DFT results

Within r²SCAN, the (101) surface of orthorhombic ScSbTe (space group Pnma) is found to have a γ$_{surf}$ of 0.5 J m⁻².
The (001) surface of Cu2MgSiTe4 (space group #121) was studied in r2SCAN+rVV10 (remark: may be polar), where its γ$_{surf}$ equals 1.0 J m⁻².
The (0001) surface of trigonal La$_2$TeS$_2$ (space group P$\bar{3}$m1) was studied in r2SCAN+rVV10, where its γ$_{surf}$ equals 0.6 J m⁻².
Within r²SCAN, the (10$\bar{1}$3) surface of hexagonal TbZrB$_4$ (space group P6/mmm) is found to have a γ$_{surf}$ of 2.6 J m⁻².